First-principles data

Ti$_2$Sc$_4$CO$_3$N$_2$ (P$\bar{3}$m1, no. 164); r2SCAN; net magnetic moment 0.00 μB/atom